Simulation summary

compound	system	theory	remark	result
3-atom Sb nucleus on a Mo(110) substrate	lowest form found, unreacted with the surface	DFT-PBEsol	the same calculation in r2SCAN+rVV10 missed its lab check	energy gain per atom on clustering of isolated adatoms (positive if clustering is favorable) -0.11 eV; reaction energy for cluster(N) → cluster(N−1) + isolated adatom, all adsorbed -0.17 eV; Eb = (E_slab + n E_atom − E_cluster/slab)/n 4.92 eV
a 4-atom Pt cluster on bare TiN(100)	lowest form found, unreacted with the surface	RPBE	the same calculation in r2SCAN+rVV10 missed its lab check; a larger cell may hold a lower, longer shape	energy gain per atom on clustering of isolated adatoms (positive if clustering is favorable) 0.53 eV; reaction energy for cluster(N) → cluster(N−1) + isolated adatom, all adsorbed 0.61 eV; ΔE per atom relative to bulk metal 0.86 eV; Eb = (E_slab + n E_atom − E_cluster/slab)/n 3.97 eV; E_2 + E_2 − EN (adsorbed clusters, N the total number of atoms) 1.24 eV
2-atom Ir nucleus on a substrate-free MoS2 monolayer with one S vacancy for every 16 top S sites	lowest form found, unreacted with the surface	rev-vdW-DF2	the same calculation in r2SCAN+rVV10 missed its lab check; each separated part has a vacancy of its own	energy gain per atom on clustering of isolated adatoms (positive if clustering is favorable) -0.32 eV; reaction energy for cluster(N) → cluster(N−1) + isolated adatom, all adsorbed -0.64 eV
a 2-atom Ir cluster on α-cristobalite SiO2(101) with 4.9 NH2 per nm²	lowest form found, unreacted with the surface	rev-vdW-DF2	the same calculation in r2SCAN+rVV10 missed its lab check; may include a change of the surface itself; rests on an intact structure that is metastable against reacting with the surface; the surface is metastable, as it has a lower form	energy gain per atom on clustering of isolated adatoms (positive if clustering is favorable) 0.38 eV; reaction energy for cluster(N) → cluster(N−1) + isolated adatom, all adsorbed 0.76 eV; ΔE per atom relative to bulk metal 4.11 eV; Eb = (E_slab + n E_atom − E_cluster/slab)/n 3.60 eV
5-atom Pd nucleus on a Cu(111) substrate	lowest form found, unreacted with the surface	r2SCAN+rVV10	this method missed its lab check	energy gain per atom on clustering of isolated adatoms (positive if clustering is favorable) 0.44 eV; Eb = (E_slab + n E_atom − E_cluster/slab)/n 3.99 eV; E_3 + E_2 − EN (adsorbed clusters, N the total number of atoms) 0.93 eV
3-atom Ti cluster on bare NiSi(010), in the setting Pnma, whose b is the shortest axis	lowest form found, including any reaction with the surface	r2SCAN+rVV10	this method missed its lab check; may include a change of the surface itself; it reacts with the surface, and a lower structure may well be missing; the thin slab distorts; the surface is metastable, as it has a lower form	energy gain per atom on clustering of isolated adatoms (positive if clustering is favorable) 0.36 eV; ΔE per atom relative to bulk metal -1.00 eV; Eb = (E_slab + n E_atom − E_cluster/slab)/n 5.88 eV
3-atom Ir cluster on H-passivated Si(111) with one H per surface Si atom	lowest form found, including any reaction with the surface	DFT-PBEsol	the same calculation in r2SCAN+rVV10 missed its lab check; it reacts with the surface, and a lower structure may well be missing	energy gain per atom on clustering of isolated adatoms (positive if clustering is favorable) 1.30 eV; ΔE per atom relative to bulk metal 0.70 eV; Eb = (E_slab + n E_atom − E_cluster/slab)/n 7.67 eV
6-atom aluminum cluster on the bare (0001) face of β-Si3N4	lowest form found, unreacted with the surface	HSE06+D3(BJ)//r2SCAN+rVV10	the same calculation in r2SCAN+rVV10 missed its lab check; the program warned about an electronic state; the surface is metastable, as it has a lower form; the flat form isn't level	energy gain per atom on clustering of isolated adatoms (positive if clustering is favorable) -0.50 eV
a 3-atom Al cluster on Rh(111)	lowest form found, unreacted with the surface	r2SCAN+rVV10	this method missed its lab check; the slab's magnetism may be an artefact	energy gain per atom on clustering of isolated adatoms (positive if clustering is favorable) 0.15 eV; reaction energy for cluster(N) → cluster(N−1) + isolated adatom, all adsorbed 0.39 eV; ΔE per atom relative to bulk metal -1.16 eV; Eb = (E_slab + n E_atom − E_cluster/slab)/n 4.90 eV
2-atom Ir nucleus on an Ag(111) substrate	lowest form found, unreacted with the surface	RPBE	the same calculation in r2SCAN+rVV10 missed its lab check	energy gain per atom on clustering of isolated adatoms (positive if clustering is favorable) 1.02 eV; reaction energy for cluster(N) → cluster(N−1) + isolated adatom, all adsorbed 2.03 eV; ΔE per atom relative to bulk metal 2.92 eV; Eb = (E_slab + n E_atom − E_cluster/slab)/n 3.61 eV
Pd6 cluster adsorbed on monolayer WSe2	lowest form found, unreacted with the surface	HSE06+D3(BJ)//r2SCAN+rVV10	the same calculation in r2SCAN+rVV10 missed its lab check	energy gain per atom on clustering of isolated adatoms (positive if clustering is favorable) 0.29 eV; Eb = (E_slab + n E_atom − E_cluster/slab)/n 2.33 eV; E_4 + E_2 − EN (adsorbed clusters, N the total number of atoms) 0.99 eV
6-atom Cu nucleus on a W(110) substrate	lowest form found, unreacted with the surface	r2SCAN+rVV10	this method missed its lab check	energy gain per atom on clustering of isolated adatoms (positive if clustering is favorable) 0.27 eV; reaction energy for cluster(N) → cluster(N−1) + isolated adatom, all adsorbed 0.42 eV; ΔE per atom relative to bulk metal -0.06 eV; Eb = (E_slab + n E_atom − E_cluster/slab)/n 4.19 eV; E_4 + E_2 − EN (adsorbed clusters, N the total number of atoms) 0.50 eV; E_3 + E_3 − EN (adsorbed clusters, N the total number of atoms) 0.62 eV
cluster of 6 Ti atoms on graphene	lowest form found, unreacted with the surface	r2SCAN+rVV10	this method missed its lab check	energy gain per atom on clustering of isolated adatoms (positive if clustering is favorable) 1.51 eV; reaction energy for cluster(N) → cluster(N−1) + isolated adatom, all adsorbed 1.89 eV; ΔE per atom relative to bulk metal 1.89 eV; Eb = (E_slab + n E_atom − E_cluster/slab)/n 2.98 eV; E_4 + E_2 − EN (adsorbed clusters, N the total number of atoms) 2.43 eV; E_3 + E_3 − EN (adsorbed clusters, N the total number of atoms) 2.37 eV
Co_5 on Ru(0001)-(2×2)-O (0.25 ML, hcp sites)	lowest form found, unreacted with the surface	r2SCAN+rVV10	this method missed its lab check; rests on an intact structure that is metastable against reacting with the surface; the slab's magnetism may be an artefact	energy gain per atom on clustering of isolated adatoms (positive if clustering is favorable) 0.57 eV; Eb = (E_slab + n E_atom − E_cluster/slab)/n 4.00 eV; E_3 + E_2 − EN (adsorbed clusters, N the total number of atoms) 0.46 eV
a 6-atom Ru cluster on bare monoclinic ZrO2(-111)	lowest form found, unreacted with the surface	r2SCAN+rVV10	this method missed its lab check; rests on an intact structure that is metastable against reacting with the surface; the program warned about an electronic state	energy gain per atom on clustering of isolated adatoms (positive if clustering is favorable) 1.69 eV; reaction energy for cluster(N) → cluster(N−1) + isolated adatom, all adsorbed 2.12 eV
In_4 on clean α-Al2O3(0001)	lowest form found, unreacted with the surface	HSE06+D3(BJ)//r2SCAN+rVV10	the same calculation in r2SCAN+rVV10 missed its lab check; the flat form isn't level	energy gain per atom on clustering of isolated adatoms (positive if clustering is favorable) 0.50 eV; Eb = (E_slab + n E_atom − E_cluster/slab)/n 2.25 eV; E_2 + E_2 − EN (adsorbed clusters, N the total number of atoms) 0.55 eV